Computed values

compound	symmetry	functional	computed bandgap energy [eV]
PtNiGeSi	P2₁/m	AM05	0.00